Computed values

PBE+D3(BJ) predicts that W3MoS8 (space group Imm2) (+2% biaxial strain in the (010) plane, other dimensions held) has a me* of 0.54 m_0.
DFT-PBEsol predicts that yttrium gallium nitride (YGaN2) (space group No. 115) has a me* of 0.22 m_0.
DFT-PBEsol gives PbZnS2 (space group Cm) (-1.5% biaxial strain in the (010) plane) a me* of 0.44 m_0.
DFT-PBEsol gives titanium sulfide (TiS2) (space group No. 122) (under 1 GPa pressure) a me* of 1.26 m_0. In experiments on TiS2 (C6, P-3m1), the electron mass is 1.5 m_e (single crystal, 9e+20 carriers per cm³, 298 K, n-type, Ti-rich).
DFT-PBE predicts that SnC3Si (space group No. 160) has a me* of 0.18 m_0.
DFT-r2SCAN predicts that Sr3V2O8 (space group R-3m) has a me* of 2.19 m_0.
mBJ gives Cd3SSeTe (space group No. 8) a me* of 0.19 m_0.
DFT-PBEsol predicts that Te2V2O9 (space group No. 43) (biaxial ε∥ = -1.5%, (001) plane) has a me* of 5.86 m_0.
DFT-PBEsol predicts that GaPO4 (space group No. 82) (+3.6% uniaxial deformation along [110], cell otherwise fixed) has a me* of 0.57 m_0.
DFT (LDA) predicts that rock-salt CaS (space group Fm-3m) (at 0.5 GPa) has a me* of 0.39 m_0.
DFT-PBE gives hafnium zirconium oxide (HfZr2O6) (space group No. 139) (under 12 GPa pressure) a me* of 0.77 m_0.
DFT-r2SCAN predicts that sodium magnesium lanthanum phosphide (NaMg4LaP4) (space group No. 10) has a me* of 0.47 m_0.
GLLB-SC predicts that cesium rubidium yttrium chloride (Cs2RbYCl6) (space group No. 225) has a me* of 0.48 m_0.
RPBE gives Al4AsSb3 (space group No. 8) (biaxial ε∥ = +1.5%, (010) plane) a me* of 0.11 m_0.
DFT-r2SCAN predicts that Zn2SeTe (space group Pm) has a me* of 0.12 m_0.
DFT-PBE gives Mg2Cd2SSeTe2 (space group No. 25) a me* of 0.14 m_0.
DFT-PBEsol gives Zn4SSeTe2 (space group No. 38) a me* of 0.10 m_0.
DFT-PBEsol predicts that strontium calcium hafnium oxide (SrCaHf2O6) (space group No. 123) has a me* of 0.47 m_0.
rVV10 gives Ge4SSe2Te (space group Cm) (remark: doubtful) a me* of 0.27 m_0.
rev-vdW-DF2 predicts that tin bromide (SnBr4) (space group No. 14) (under 6 GPa pressure) has a me* of 0.35 m_0.
rVV10 gives Ge2SbScTe5 (space group No. 156) (using the Ge2SbAlTe5 cell parameters) (remark: doubtful) a me* of 0.53 m_0.
DFT-PBEsol predicts that NdOCl (space group No. 67) (remark: doubtful: the gap is so narrow that the bands may be inverted) has a me* of 5.34 m_0.
PBEsol+D3(BJ) gives zinc indium aluminum oxide (ZnInAlO4) (space group No. 74) a me* of 0.25 m_0.
DFT-PBEsol gives sodium scandium fluoride (Na3ScF6) (space group No. 225) a me* of 0.60 m_0.